Mg$_2$AgGaSe$_4$ (space group I-42m) was studied in DFT-PBEsol, where its C$_{13}$ equals 45.88 GPa, its C$_{33}$ equals 62.53 GPa, its C$_{44}$ equals 21.83 GPa, its Poisson's ratio (Voigt–Reuss–Hill average) equals 0.361, its longitudinal sound velocity v$_l$ (polycrystalline) equals 4.085 km/s and its isotropic aggregate V$_S$ equals 1.904 km/s. Within DFT-PBEsol, CuIrGeS$_4$ (space group Imma) is found to have a direction-averaged hole mass m$_h$ (harmonic mean) of 0.534 m_e, a G$_{Hill}$ of 57.97 GPa, a Young's modulus E in the Hill approximation of 148.1 GPa, a Poisson's ratio (Voigt–Reuss–Hill average) of 0.277 and a longitudinal sound velocity v$_l$ (polycrystalline) of 5.443 km/s. Within r²SCAN+D3(BJ)-ATM, Ba$_4$N$_2$HI (space group R-3m) is found to have a frequency of the lowest Γ-point optical mode (negative values denote imaginary frequencies) of 25.61 cm⁻¹, an average high-frequency dielectric constant of 5.748 and a polarization-averaged long-wavelength refractive index of 2.397. Within M05-2X, brookite TiO2 (space group Pbca) (+0.8% uniaxial strain along [001]) is found to have a theoretical band gap E$_g$ of 7.36 eV. In experiments on unstrained TiO2 (brookite, Pbca), the band gap is 3.0 eV. Fe$_5$Rh (space group C2/m) was studied in PBEsol+SOC, where its theoretical band gap E$_g$ equals 0.00 eV. C40 TaGe2 (space group P6422) was studied in hybrid DFT (HSE06), where its theoretical band gap E$_g$ equals 0.00 eV. Measurements on it find a band gap of 0 eV (C40, a metal, no gap). Sc$_2$Ni$_2$Te (space group P-6m2) was studied in DFT (r2SCAN), where its theoretical band gap E$_g$ equals 0.00 eV. Within HISS+SOC, YBi$_3$S$_4$Se$_2$ (space group Pm) is found to have a theoretical band gap E$_g$ of 1.18 eV. Within r²SCAN+D3(BJ), La$_2$Y$_2$PSbBi$_2$ (space group P2/m) is found to have a formation enthalpy of -1.39 eV atom⁻¹. Within DD-RSH-CAM, Na$_2$Te (space group P4/nmm) is found to have a theoretical minimum direct energy gap of 2.865 eV. Rh$_2$CuSi (space group P4/mmm) was studied in DFT-PBEsol, where its elastic-constant Debye temperature T$_D$ equals 430.8 K. Within AM05, MgAg$_2$PbS$_4$ (space group P-42m) is found to have a DOS near E$_F$ (about ±0.2 eV) of 0.283 states/eV per atom. Within DFT (LDA), MoPbO$_2$ (space group C2/m) (remark: doubtful: it includes the strain energy of another functional's geometry) is found to have a formation enthalpy of -1.16 eV atom⁻¹. Within PET-MAD-S 1.6 (machine-learned potential), Cd$_3$HgSSe$_3$ (space group Pm) is found to have a formation enthalpy of -0.64 eV atom⁻¹. Within DFT (LDA), Na$_4$Se$_3$S (space group P3m1) (remark: without LO-TO splitting) is found to have a highest phonon wavenumber at q = 0 (without LO–TO splitting) of 339 cm⁻¹. NbMo$_4$Pt$_2$Cu (space group P-4m2) was studied in hybrid DFT (HSE06) (remark: without LO-TO splitting), where its highest phonon wavenumber at q = 0 (without LO–TO splitting) equals 303 cm⁻¹. Within HSE06+D3(BJ), Zr2Sn3S10 (space group P-3m1) is found to have a theoretical band gap E$_g$ of 1.56 eV. MgCd$_2$HgTe$_4$ (space group I-42m) was studied in DFT-PBEsol, where its formation enthalpy equals -0.43 eV atom⁻¹. Be$_2$Al$_2$Si$_2$P$_5$N (space group P1) (uniaxial strain ∥ [100]: -2.4%) was studied in hybrid DFT (HSE06), where its theoretical band gap E$_g$ equals 1.48 eV. Sb$_2$S$_5$ (space group Fdd2) was studied in evGW0@r²SCAN, where its theoretical band gap E$_g$ equals 3.47 eV. Within PET-OMat-S (machine-learned potential), Ti$_3$Mo$_2$Al (space group P4/mmm) is found to have a volume of 16.1 A^3/atom. K$_2$CdBr$_2$Cl$_2$ (space group C2/m) was studied in PET-OMAD-S (machine-learned potential), where its frequency of the lowest Γ-point optical mode (negative values denote imaginary frequencies) equals 49.17 cm⁻¹. Within hybrid DFT (HSE06), Ta$_5$Pt (space group Cmmm) is found to have a DOS near E$_F$ (about ±0.2 eV) of 0.613 states/eV per atom, a G$_{Hill}$ of 63.89 GPa, a Young's modulus E in the Hill approximation of 175.2 GPa, a Poisson's ratio (Voigt–Reuss–Hill average) of 0.371, a longitudinal sound velocity v$_l$ (polycrystalline) of 4.215 km/s and an isotropic aggregate V$_S$ of 1.910 km/s. Within vdW-DF-cx, L11 PtCu (space group R-3m) is found to have a volume of 13.6 A^3/atom. Within PET-OMAD-S (machine-learned potential), SrGa (space group C2/m) is found to have a highest zone-center phonon frequency of the computed cell of 238.7 cm⁻¹. Within PET-MAD-S 1.6 (machine-learned potential), Ba2GaTaO6 (space group Fm-3m) is found to have a bulk elastic modulus of 165 GPa. Within DFT (r2SCAN), MgZnGeO$_4$ (space group Imma) is found to have a highest zone-center phonon frequency of the computed cell of 763.7 cm⁻¹ and a mixing energy relative to Mg$_2$GeO$_4$ and Zn$_2$GeO$_4$ in the Fd-3m structure of -3.430 meV atom⁻¹. Within DFT (r2SCAN), CsRbPb2I6 (space group Pmn21) is found to have a longitudinal sound velocity v$_l$ (polycrystalline) of 2.052 km/s, an isotropic aggregate V$_S$ of 1.111 km/s and an elastic-constant Debye temperature T$_D$ of 103.5 K. LaNiSi2 (space group R-3m) was studied in DFT-PBEsol, where its resistivity–mean free path product in the basal plane equals 14.38 10⁻¹⁶ Ω m² and its product of resistivity and electron mean free path along the c direction equals 17.67 10⁻¹⁶ Ω m². BaZrAsPO$_8$ (space group Cm) (under biaxial strain of -0.8% in the (001) plane) was studied in DSH, where its theoretical band gap E$_g$ equals 8.28 eV. Within DFT-PBEsol, TlMnF$_6$ (space group R-3) is found to have a C$_{13}$ of 6.21 GPa, a C$_{33}$ of 34.53 GPa, a C$_{44}$ of 24.81 GPa, a Poisson's ratio (Voigt–Reuss–Hill average) of -0.189, a longitudinal sound velocity v$_l$ (polycrystalline) of 1.918 km/s and an isotropic aggregate V$_S$ of 1.460 km/s. C (space group R-3m) was studied in vdW-DF-C09, where its theoretical band gap E$_g$ equals 0.00 eV. Measurements on C (diamond, Fd-3m) find a band gap of 5.4 eV (298 K).